| compound | system | theory | remark | result |
|---|---|---|---|---|
| aqueous cleavage of the Si-H bond of Si(OSiH3)3-H (a cluster model of silicon's native oxide) by two HF | 3 further explicit waters, etchant at 1 mol/L, its parts already together, associative path | r2SCAN-D4/SMD//B3LYP-D4 | this method missed its lab check; the change with temperature is unreliable | log10(k_Eyring/s⁻¹) per bond at 80 °C with 1 mol/L pre-associated etchant 0.1 |
| gaseous Ni(C2Me2)(CO)3⁺ | doublet, cation of: (2-butyne)tricarbonylnickel | ωB97X-D3(BJ) | - | net atomic charge of nickel in the Hirshfeld scheme 0.14 e; Hirshfeld charge on the 2-butyne ligand 0.30 e; least positive Hirshfeld partial charge among the CO ligands 0.18 e; max. signed Hirshfeld charge on one CO ligand 0.20 e; Hirshfeld atomic spin population of nickel 0.93; Hirshfeld spin population on the 2-butyne ligand 0.04 |
| amorphous In-Zn-O with In:Zn = 1:3 | O atom (bonded to 1 In and 3 Zn at 1.98 to 2.20 Å), defect-free, quenched sample 2 | LAK on r2SCAN geometries | such values missed their lab check; a learned potential made the glass | nuclear quadrupole coupling constant C_Q of ¹⁷O -4.22 MHz |
| gas-phase reaction Al(EtCp)(CH3)2 → Al(cyclo[C(CH2CH2)CHCHCHCH])(CH3) + CH4 | - | transition-state theory on CCSD(T)//PBE0-D3(BJ) with Lindemann falloff | the same calculation in ωB97M-V missed its lab check on main-group rates | log10 of the first-order rate constant in s⁻¹ at 300 °C under 100 Pa of N2 -7.3 |
| CoAl(110) (Al/Co termination) with a cyclopentadienyl adlayer | 0.91 nm² cell | rev-vdW-DF2 | not checked against measurements | E_form per adsorbate (mean, 1.1 nm⁻², reference states CH4(g), H2(g)) 4.64 eV; E_form per adsorbate (mean, 2.2 nm⁻², reference states CH4(g), H2(g)) 4.61 eV; E_form per adsorbate (mean, 3.3 nm⁻², reference states CH4(g), H2(g)) 4.96 eV; E_form per adsorbate (mean, 4.4 nm⁻², reference states CH4(g), H2(g)) 5.07 eV |
| clean (001) surface of silicon with 2×1 periodicity | reaction PH3(g) → PH2* + H* (dissociative adsorption; PH2 goes to the Si atom and H to the Sb atom) at the two atoms of one dimer (bare Si and bare Sb), 2.36 nm² cell | transition-state theory on r2SCAN+rVV10 | this method missed its lab check on barriers; the adsorbed state is at another site | base-10 logarithm of the rate constant (s⁻¹) at 400 °C, with the adsorbed state as the initial state 2.6; base-10 logarithm of the rate constant (s⁻¹) at 600 °C, with the adsorbed state as the initial state 4.9; base-10 logarithm of the rate constant (s⁻¹) at 800 °C, with the adsorbed state as the initial state 6.4; base-10 logarithm of the rate constant (s⁻¹) at 1000 °C, with the adsorbed state as the initial state 7.4 |
| reaction 2 Sc(MeCp)3(g) + Al(N(CH3)2)3(g) → Sc2Al(s) + 6 cyclo[C(CH2)CHCHCHCH](g) + 3/2 C2H2(g) + 3 HCN(g) + 9 H2(g) | - | r2SCAN+rVV10//rev-vdW-DF2 | this method missed its lab check, putting depositions too far uphill | electronic energy change of the reaction, ΔE 27.40 eV; Gibbs reaction energy at 200 °C, all gases at 1 bar each 13.49 eV; Gibbs reaction energy at 300 °C, all gases at 1 bar each 11.14 eV; Gibbs reaction energy at 400 °C, all gases at 1 bar each 8.76 eV |
| freestanding Hf0.5Zr0.5O2 membrane with (011) faces and 8 cation layers, derived from the polar oIII polymorph (Pca2_1) | polar axis c, Hf and Zr in alternate planes, at +3% biaxial strain, bare, faces named by its polarization as cut | r2SCAN+rVV10 | not checked against measurements | bulk in-plane stress parallel to the 5.41 Å cell axis at the film's strain (negative if compressive) 10.19 GPa; in-plane stress perpendicular to the 5.41 Å cell edge in the bulk crystal at the same strain (tensile positive) 9.14 GPa; absolute off-diagonal in-plane stress σ_xy of the equally strained bulk crystal (x ∥ 5.41 Å lattice vector) 0.06 GPa |
| clean (110) surface of tungsten | SiH2I2 adsorbed, 1.13 nm² cell, gas at 10 Pa | transition-state theory on optB88-vdW//r2SCAN+rVV10 | not checked against measurements; a lower, reacted state exists | lg θ_eq for molecular adsorption at 250 °C, with no reactions considered 0.0 |
| amorphous In-Ga-Zn oxide (In:Ga:Zn = 3:1:2) | O atom (bonded to 2 In and 2 Zn; to 2 In and 1 Zn without the defect; 3.58 Å from the defect) at interstitial H (charge -1; as a hydroxyl; nearest metals In at 2.4 Å, In at 2.5 Å, Ga at 2.6 Å, Zn at 2.7 Å and Zn at 2.8 Å) | r2SCAN | such values missed their lab check; a learned potential made the glass; metals trap two of the electrons, and in HSE06 such forms are almost never as stable as charge +1; the sign means little, as η is near 1 | nuclear quadrupole coupling constant C_Q of ¹⁷O 3.74 MHz; quadrupole asymmetry parameter η 0.93 |
| [Cd(NH2OH)(H2O)5]2+ cation in aqueous media | octahedral, singlet, ligand bound by 1 amine N, protonated at O on N; ligand, in any protonation state: hydroxylamine | ωB97M-V/SMD//B3LYP-D4 with no outer waters | - | Cd–N(amino) WBI 0.16; minimum cadmium–water Wiberg bond index 0.10; max Wiberg BO for Cd–aqua bonds 0.11 |
| native copper oxide modeled as Cu2O(100) with 5.6 bridging OH nm⁻² | reaction O-H* + Hf(NMe2)4 → O-Hf(NMe2)3* + HNMe2 (Hf(NMe2)4 = tetrakis(dimethylamido)hafnium) at a full inhibitor layer of bis(dimethylamino)dimethylsilane (bound by SiMe2(NMe2)2 + H* → SiC4H12N* + C2H7N; 1.4 per nm²), less one molecule per cell,, 1.43 nm² cell, gas at 10 Pa | transition-state theory on r2SCAN+rVV10 | not checked against measurements; the separated products may be too high; with estimated vibrations | E_a for desorption of the gaseous product (Arrhenius, 250 °C) 0.47 eV; log10 A (s⁻¹) for desorption of the gaseous product at 250 °C 16.8; log10(k_des/s⁻¹) of the gaseous product at 250 °C 12.3 |